compound  symmetry  theory  remark  result
Cu₂GeO₃  Cc  r²SCAN  -  elastic modulus c11 80.7 GPa; elastic modulus c12 61.1 GPa; elastic modulus c13 72.7 GPa; elastic modulus c22 95.8 GPa; elastic modulus c23 91.2 GPa; elastic modulus c33 174 GPa
Ba2YbCu4O8  Cmmm  r²SCAN  -  elastic modulus c11 291 GPa; elastic modulus c12 78.0 GPa; elastic modulus c13 112 GPa; elastic modulus c22 146 GPa; elastic modulus c23 55.5 GPa; elastic modulus c33 198 GPa
Cu5Au  Cmmm  r²SCAN  -  elastic modulus c44 73.3 GPa; elastic modulus c55 78.8 GPa; elastic modulus c66 73.1 GPa
barium magnesium zinc fluoride BaMgZn₂F₈  P-1  r²SCAN  -  elastic modulus c45 7.0 GPa; elastic modulus c46 6.5 GPa; elastic modulus c56 5.0 GPa
PZT 25/75  I4mm  r²SCAN  -  elastic modulus c11 231 GPa; elastic modulus c12 94.2 GPa; elastic modulus c13 73.2 GPa; elastic modulus c33 55.2 GPa; elastic modulus c44 46.2 GPa; elastic modulus c66 94.1 GPa
TaIrCu  Imm2  r²SCAN  -  elastic modulus c44 145 GPa; elastic modulus c55 59.8 GPa; elastic modulus c66 148 GPa
calcium zirconium platinum phosphide Ca₂ZrPt₇P₃  I-4m2  r²SCAN  -  elastic modulus c11 231 GPa; elastic modulus c12 118 GPa; elastic modulus c13 129 GPa; elastic modulus c33 252 GPa; elastic modulus c44 59.0 GPa; elastic modulus c66 47.6 GPa
lanthanum zinc nitride La₂Zn₂N₃  C2/m  r²SCAN  -  elastic modulus c46 -4.1 GPa
CuGeTeO₆  C2/c  r²SCAN  -  elastic modulus c11 299 GPa; elastic modulus c12 146 GPa; elastic modulus c13 53.0 GPa; elastic modulus c22 293 GPa; elastic modulus c23 45.7 GPa; elastic modulus c33 157 GPa
barium lanthanum nitride BaLaN₄  C2  r²SCAN  -  elastic modulus c11 137 GPa; elastic modulus c12 55.3 GPa; elastic modulus c13 55.6 GPa; elastic modulus c22 116 GPa; elastic modulus c23 65.0 GPa; elastic modulus c33 114 GPa
BaAlNbO5  C2/c  r²SCAN  elastically unstable  elastic modulus c46 21.6 GPa
intermetallic Ca₃Al₄Sn₂  P-62m  r²SCAN  -  elastic modulus c11 91.3 GPa; elastic modulus c12 34.0 GPa; elastic modulus c13 34.9 GPa; elastic modulus c33 85.6 GPa; elastic modulus c44 38.4 GPa